Calculated properties

r2SCAN predicts that amorphous Ge17As23Sb19Te41 (at.%) (remark: a learned potential made the glass) has a static dielectric constant of 32.8.
r2SCAN predicts that amorphous Al72Nb28 oxide (remark: a learned potential made the glass) has a static dielectric constant of 12.2.
r2SCAN predicts that amorphous (Ta2O5)0.667(HfO2)0.217(SiO2)0.117 (remark: a learned potential made the glass) has a static dielectric constant of 16.4.
r2SCAN gives amorphous (Ga2O3)0.46(ZnO)0.467(MgO)0.073 (remark: a learned potential made the glass) a static dielectric constant of 11.6.
r2SCAN predicts that amorphous (Al2O3)0.5(Y2O3)0.5 (remark: a learned potential made the glass) has a static dielectric constant of 13.6.
r2SCAN gives amorphous Zn58Ge19In13Ga10 oxide (remark: a learned potential made the glass) a static dielectric constant of 13.8.
r2SCAN predicts that amorphous (Al2O3)0.835(SiO2)0.165 (remark: a learned potential made the glass) has a static dielectric constant of 9.14.
r2SCAN gives amorphous (Al2O3)0.294(B2O3)0.294(SiO2)0.413 (remark: a learned potential made the glass) a static dielectric constant of 5.12.
r2SCAN predicts that amorphous (La2O3)0.491(Y2O3)0.327(SrO)0.182 (remark: a learned potential made the glass) has a static dielectric constant of 23.2.
r2SCAN gives amorphous As18Sb31Se10S41 (at.%) (remark: a learned potential made the glass) a static dielectric constant of 18.8.
r2SCAN gives amorphous Ge11As40Te49 (at.%) (remark: a learned potential made the glass) a static dielectric constant of 19.7.
r2SCAN gives amorphous Ge36Se64 (remark: a learned potential made the glass) a static dielectric constant of 9.20.
r2SCAN gives glassy 44ZrO2-29SiO2-27HfO2 (mol%) (remark: a learned potential made the glass) a static dielectric constant of 15.0.
r2SCAN predicts that amorphous ZnO–SnO2 (80 mol% ZnO, 20 mol% SnO2) (remark: a learned potential made the glass) has a static dielectric constant of 13.8.
r2SCAN gives amorphous Si57Ba18B13Y12 oxide (remark: a learned potential made the glass) a static dielectric constant of 7.52.
r2SCAN gives amorphous H25Si75 (density 1.991 g/cm³) (remark: a learned potential made the glass) a static dielectric constant of 11.5.
r2SCAN predicts that amorphous (SnO2)0.78(Al2O3)0.22 (remark: a learned potential made the glass) has a static dielectric constant of 12.9.
r2SCAN gives amorphous (HfO2)0.311(ZrO2)0.3(SiO2)0.278(Ta2O5)0.111 (remark: a learned potential made the glass) a static dielectric constant of 14.2.
r2SCAN predicts that amorphous (SiO2)0.802(P2O5)0.156(La2O3)0.042 (remark: a learned potential made the glass) has a static dielectric constant of 5.06.
r2SCAN gives amorphous (TiO2)0.693(Al2O3)0.307 (remark: a learned potential made the glass) a static dielectric constant of 18.4.
r2SCAN gives amorphous Sb17In16Ge14Te53 (remark: a learned potential made the glass) a static dielectric constant of 28.3.
r2SCAN predicts that amorphous (Al2O3)0.55(La2O3)0.29(Nb2O5)0.16 (remark: a learned potential made the glass) has a static dielectric constant of 16.4.
r2SCAN gives amorphous Ge26Te45Se29 (at.%) (remark: a learned potential made the glass) a static dielectric constant of 16.2.
r2SCAN predicts that amorphous Al78Ti22 oxide (remark: a learned potential made the glass) has a static dielectric constant of 11.8.